{"formula": "Pt4PdAu", "sg": "P4/mmm", "xc": "rSCAN", "D(E) averaged from about 0.4 eV below to about 0.4 eV above E_F [states/eV per atom]": 1.261}
{"formula": "Ni2AuSe3", "sg": "P-3m1", "case": "platinum dopant on a nickel site (6-fold site), 1 of 12 replaced", "xc": "SG4", "D(E) averaged from about 0.4 eV below to about 0.4 eV above E_F [states/eV per atom]": 0.392}
{"formula": "Hf3Rh2NiInAl2", "sg": "Cm", "case": "neutral aluminum-on-rhodium antisite, 27 atoms per supercell", "xc": "DFT-PBEsol", "D(E) averaged from about 0.4 eV below to about 0.4 eV above E_F [states/eV per atom]": 0.415}
{"formula": "Zr6RhAl2", "sg": "P-62m", "case": "neutral hydrogen interstitial defect, 27 atoms per supercell", "xc": "DFT-PBEsol", "D(E) averaged from about 0.4 eV below to about 0.4 eV above E_F [states/eV per atom]": 0.938}